| Formula | Symmetry | Theory | Remark | Formation enthalpy [eV atom⁻¹] |
|---|---|---|---|---|
| tetragonal Ti4MoRu3 | P4/mmm, #123 | PET-OMat-S (machine-learned potential) | - | -0.58 |
| tetragonal SrZrSb | I4/mmm, #139 | LDA | doubtful: it includes the strain energy of another functional's geometry | -0.77 |
| monoclinic Ce2IrGe | P21/m, #11 | r2SCAN | doubtful: it includes the strain energy of another functional's geometry | -0.85 |
| Fe2CoNiGe8 | Immm | SevenNet-l3i5 (machine-learned potential) | - | -0.06 |
| BaSrSi4 | P2/m | SevenNet-0 (machine-learned potential) | - | -0.38 |
| tetragonal Sr2NaAuO4 | P4/mmm, #123 | r2SCAN | - | -2.04 |
| monoclinic Ta2Co7 | C2/m, #12 | MACE-MPA-0 (machine-learned potential) | - | -0.16 |
| AuIn2Bi | R3m | PBEsol | - | -0.06 |
| tetragonal CoNi8 | I4/mmm, #139 | HSE06 | doubtful: it includes the strain energy of another functional's geometry | -0.10 |
| rhombohedral CaLu2ZrO6 | R3, #146 | r2SCAN | - | -3.72 |
| trigonal Zr5S4Se6 | P3m1, #156 | r²SCAN+D3(BJ) | - | -1.69 |
| trigonal WMoSTe3 | P3m1, #156 | OFR2 | doubtful: it includes the strain energy of another functional's geometry | -0.34 |
| rhombohedral GaSc7N8 | R-3m, #166 | PBEsol | - | -1.84 |
| hexagonal Ti2Se | P63/mmc, #194 | optB88-vdW | - | -0.73 |
| V2AlO6 | C2/m | optPBE-vdW | doubtful: it includes the strain energy of another functional's geometry | -2.68 |
| Pb2SnHgTe4 | R-3m | SevenNet-0 (machine-learned potential) | - | -0.30 |